First-principles data

- GeSiS4 in I-4, As substituting for S, 1 in 20: LAK (remark: doubtful: it includes the strain energy of another functional's geometry) ΔE_sub 1.83 eV
- Na3BP2 in #14, Se at the P position (site 2 of 2), sublattice concentration 1/8: vdW-DF-cx ΔE_sub 0.27 eV
- ordered Sn0.5Ge0.5 in #8, Sb at the Ge position (site 1 of 5), sublattice concentration 1/15: BLYP (remark: doubtful: it includes the strain energy of another functional's geometry) ΔE_sub 0.01 eV
- ordered Mg0.5Cd0.25Zn0.25S in #160, P at the S position (next to 1 Mg and 3 Zn), sublattice concentration 1/16: PET-OMat-S (machine-learned potential) ΔE_sub 2.22 eV
- MoPO5 in P4/n, Si substituting for P, 1 in 4: GGA-PBEsol ΔE_sub -1.45 eV
- GeSb2Te4 in R-3m, Bi substituting for Ge, 1 in 4: PET-OMAD-S (machine-learned potential) ΔE_sub -0.28 eV
- Cu2O in #224, Zn at the Cu position, sublattice concentration 1/16: BLYP (remark: doubtful: it includes the strain energy of another functional's geometry) ΔE_sub -0.22 eV
- ReMoW2S8 in #25, Nb at the W position (site 1 of 2), sublattice concentration 1/4: MACE-MPA-0 (machine-learned potential) (remark: doubtful: it includes the strain energy of another functional's geometry) ΔE_sub -0.94 eV
- ordered TiSi0.75Ge0.25 in #69, Al at the Ge position, sublattice concentration 1/4: PET-OMat-S (machine-learned potential) ΔE_sub 0.04 eV
- Hg2K in #74, Na at the K position, sublattice concentration 1/8: r2SCAN meta-GGA ΔE_sub 0.24 eV
- RuSbAs in #31, Ge at the As position, (010) biaxial strain ε∥ = -1% (ordered-cell indexing), 1 of 8 sublattice sites: PET-OMat-S (machine-learned potential) ΔE_sub 0.55 eV
- ordered Cd0.5Hg0.5S in #156, P at the S position (next to 1 Cd and 3 Hg), sublattice concentration 1/18: PET-OMat-S (machine-learned potential) ΔE_sub 1.20 eV
- ordered Al1.5Ga0.5O3 in #8, Zn at the Al position (site 1 of 3), sublattice concentration 1/9: GGA-PBEsol ΔE_sub 6.06 eV
- ordered In0.5Ga0.25Al0.25Sb in #1, Hg at the Ga position, sublattice concentration 1/4: PET-MAD-S 1.6+D3(BJ) (machine-learned potential) ΔE_sub 0.78 eV
- AlGa2In3P6 in #1, Sn at the In position (site 1 of 2), sublattice concentration 1/9: GGA-PBEsol (remark: doubtful) ΔE_sub 1.17 eV
- CsCl-type RuSi in Pm-3m, As substituting for Si, 1 in 16: GGA-PBEsol ΔE_sub 1.62 eV